Simulation summary

ordered Hf₀.₅Ti₀.₅GaAs (space group No. 5), Zr_Ti, 1 in 6
functional: r2SCAN meta-GGA
remark: doubtful: it includes the strain energy of another functional's geometry
substitution energy E_sub: -0.5 eV

ordered Mg₀.₂₅Cd₀.₂₅Zn₀.₅O (space group No. 38), Sn_Cd, 1 in 4
functional: PET-OMat-S (machine-learned potential)
substitution energy E_sub: -0.1 eV

ordered W₀.₅Mo₀.₅Se₀.₂₅Te₁.₇₅ (space group No. 6), Sb_Te (site 5 of 7), 1 in 14
functional: PET-MAD-S 1.6 (machine-learned potential)
remark: doubtful: it includes the strain energy of another functional's geometry
substitution energy E_sub: 1.0 eV

ordered In₀.₅Ga₀.₅Sb₀.₅As₀.₅ (space group No. 160), Pb_In, 1 in 7
functional: DFT-LDA
remark: doubtful
substitution energy E_sub: 0.8 eV

wurtzite AlAs (space group No. 186), Si_Al, 1 in 24
functional: DFT (PBEsol)
substitution energy E_sub: 1.8 eV

CoCuSi₂ (space group No. 26), Pd_Co, 1 in 8
functional: SevenNet-0 (machine-learned potential)
remark: doubtful: it relaxed to a cell whose proportions differ from the given one's by over 8%
substitution energy E_sub: 0.3 eV

Ga2AlN2P (space group Cm), Si substituting for Ga (site 2 of 4), 1 in 8
functional: DFT (PBE)
substitution energy E_sub: 0.3 eV

A15 Nb3Al (space group Pm-3n), Mo substituting for Nb, 1 in 24
functional: DFT (PBEsol)
substitution energy E_sub: 0.0 eV